Simulation summary

compound  space group  system  observed  theory  remark  result
Na$_2$O  P-3m1, no. 164  -  Na2O (fluorite, Fm-3m): density 2.39 g/cm³ (X-ray)  PBEsol  -  cell length a 3.648 Å; mass per unit volume 1.833 g/cm3; ⟨d$_{NN}$⟩ 2.289 Å; average distance d$_{avg}$ from Na to the 3 nearest atoms 2.289 Å
In$_3$GaTeSeS$_2$  Pm, no. 6  -  -  PBEsol  -  cell length a 4.585 Å; unit-cell parameter b 4.057 Å; c 10.76 Å; mass per unit volume 5.682 g/cm3; ⟨d$_{NN}$⟩ 2.532 Å; β angle of the conventional unit cell 90.26 deg
Pd$_7$Au$_2$  P-31m, no. 162  -  -  r²SCAN  -  cell length a 4.841 Å; c 6.871 Å
cubic perovskite BaMoO3  Pm-3m  Se substituting for Mo, 12.5% Se  -  r²SCAN  doubtful: the cell's symmetry or starting geometry may have kept it from a lower structure  cell length a 4.047 Å; ⟨d⟩ from the doped site to its 6 NNs 2.023 Å; ΔV$_{atom}$/V$_{atom}$ 0.610 %
WMoS$_2$Se$_2$  Pmn2$_1$, no. 31  Nb at the W position, 1 out of 4  -  r²SCAN+rVV10  -  cell length a 3.265 Å; unit-cell parameter b 12.76 Å; c 5.644 Å; ⟨d⟩ from the doped site to its 6 NNs 2.501 Å; ΔV$_{atom}$/V$_{atom}$ 0.369 %
CdS  Cm, no. 8  -  CdS (P63mc): density 4.87 g/cm³  PBEsol  -  cell length a 7.144 Å; unit-cell parameter b 4.129 Å; c 20.33 Å; mass per unit volume 4.835 g/cm3; ⟨d$_{NN}$⟩ 2.525 Å; average distance d$_{avg}$ from Cd to the 4 nearest atoms 2.526 Å
TiHfCN  Pmm2, no. 25  -  -  r²SCAN  -  cell length a 3.154 Å; unit-cell parameter b 4.428 Å; c 6.332 Å
ZrFeMnSi2  I-4m2  Ti at the Zr position, site fraction 1/5  -  r²SCAN  -  cell length a 3.672 Å; c 10.55 Å; ⟨d⟩ from the doped site to its 16 NNs 3.016 Å; ΔV$_{atom}$/V$_{atom}$ -1.278 %